Compound & Symmetry & Theory & Result \\
\hline
orthorhombic Cd2MgTe3 & #44 & PBEsol+D3(BJ) & hole mass (harmonic mean over directions) 0.232 m_e \\
trigonal AlScN2 & #156 & DFT (LDA) & mean electronic relative permittivity 5.941 \\
CsCl-type SiRu & Pm-3m & optB88-vdW & volume 13 Å³ per atom \\
Ba3Sn2Te7 & I4/mmm & r2SCAN+D3(BJ)-ATM & formation energy -1.0 eV per atom \\